Formula & Space group & Case & Functional & Remark & Result \\
\hline
MoWSe2Te2 & P-6m2 & - & rVV10 & without LO-TO splitting & highest Γ-point phonon frequency 277 cm⁻¹ \\
tetragonal K$_2$TaSCl$_5$ & I4mm, #107 & on the lattice of Rb2TaSCl5 & DFT-r2SCAN & without LO-TO splitting & highest Γ-point phonon frequency 473 cm⁻¹ \\
tetragonal MgZn$_2$O$_3$ & I$\bar{4}$m2, #119 & +2% biaxial strain in the (001) plane & PBEsol on HSE06 bands with spin–orbit coupling & - & μ$_n$ (directional avg., T = 300 K) 246.5 cm²/Vs; mean electron mobility in the plane of strain at 300 K 249.9 cm²/Vs; electron mobility perpendicular to the strained plane at 300 K 239.8 cm²/Vs \\
Zr4S2Se5Te & P3m1 & - & optB88-vdW & - & electronic density of states near the Fermi level (within about 0.4 eV) 0.234 states/eV per atom \\